Simulation summary

With r2SCAN ΔSCF on r2SCAN+rVV10 geometries, we obtain for a surface Si atom (bonded to 2 Si, and to 2 F of the adsorbate; 1.1 Å above the adsorbate-free surface's top heavy atom) beside reacted F2 (split into 2 × F (on Si)) on fully H-covered Si(110) (one terminal H per top Si) (coverage 0.80 per nm²) (remark: other products may be lower) a Si 2p3/2 binding energy (referenced to the vacuum level of the adsorbate-free surface, calibrated to one measured line) of 106.34 eV, a Si 2p3/2 relative binding energy (substrate line set to zero) of 2.45 eV, an initial-state contribution to the Si 2p3/2 core-level shift relative to the substrate peak of 1.38 eV and a final-state (screening) contribution to the Si 2p3/2 binding energy shift from the substrate line of 1.07 eV.